At the r2SCAN+U level, triclinic Rb2KVF6 (P-1) shows a first-neighbor distance r(V–F) of 1.94 Å, a first-neighbor distance r(K–F) of 2.53 Å and a first-neighbor distance r(Rb–F) of 2.87 Å.

According to r²SCAN, tetragonal BaRhSn3 (I4mm) has a first-neighbor distance r(Rh–Sn) of 2.59 Å and a first-neighbor distance r(Ba–Sn) of 3.56 Å.

At the r2SCAN+U level, orthorhombic AgNiF3 (Pnma) shows a first-neighbor distance r(Ni–F) of 2.01 Å and a first-neighbor distance r(Ag–F) of 2.41 Å.

According to r2SCAN+U, monoclinic Fe3(HPO4)4·4H2O (P21/c) has a first-neighbor distance r(H–O) of 0.97 Å, a first-neighbor distance r(P–O) of 1.52 Å and a first-neighbor distance r(Fe–O) of 1.93 Å.

At the r2SCAN+rVV10 level, rhombohedral Na2SnGeCl6 (R3) shows a first-neighbor distance r(Ge–Cl) of 2.40 Å, a first-neighbor distance r(Sn–Cl) of 2.59 Å and a first-neighbor distance r(Na–Cl) of 2.70 Å.

At the r²SCAN level, orthorhombic Y2IrZn (Amm2) shows a first-neighbor distance r(Ir–Zn) of 2.62 Å, a first-neighbor distance r(Y–Zn) of 2.96 Å and a first-neighbor distance r(Y–Ir) of 2.99 Å.

According to r²SCAN, ScNiCu (Cmcm) has a first-neighbor distance r(Ni–Cu) of 2.46 Å and a first-neighbor distance r(Sc–Ni) of 2.58 Å.

According to r²SCAN, Y3Ag2Ga (P4/mmm) has a first-neighbor distance r(Y–Ga) of 3.10 Å and a first-neighbor distance r(Y–Ag) of 3.13 Å.